Computed values

C$_{2}$H$_{5}$ loss from Zn(C$_{2}$H$_{5}$)$_{2}$* to give Zn(C$_{2}$H$_{5}$)* and C$_{2}$H$_{5}$* on Rh(111) with a pre-existing adlayer of 5.0 C$_{2}$H$_{5}$ per nm², 1.01 nm² cell / harmonic transition-state theory on RPBE//rev-vdW-DF2 (remark: the saddle has no imaginary mode on a rigid slab; getting through the layer probably has a higher barrier; the saddle is mainly another motion than the bond's breaking; may be too fast, as any rise to the separated fragments isn't counted) / log10 of the probability of reaction per impinging gas molecule at 300 °C, provided the layer does not block it: -20.5